Formula & Space group & Case & Method & Remark & Result \\
\hline
bixbyite indium sesquioxide & Ia-3, No. 206 & Ni at the In position, 6-fold O-coordinated In site, mean distance 2.18 Å, total magnetic moment 1 μB for q = 0 and 2 μB for q = -1 & DD-r2SCAN & the host also self-traps holes; such barriers missed their lab check, and real ones can be far lower & Marcus barrier for hole capture in charge state -1 0.08 eV \\
beta-trisilicon tetranitride & - & Rh at an interstitial site, total spin moment of 2 μB in the +1 charge state and 1 μB in the 0 charge state & r2SCAN & such energies were too low in their lab check & vertical PL energy, conduction band electron captured by the defect at q = +1 1.67 eV; Franck-Condon photoionization energy for electron release from charge 0 3.60 eV; vertical optical emission energy, defect to valence band, charge 0 before capture 1.39 eV; vertical hole photoionization energy of the defect in charge state +1 3.32 eV \\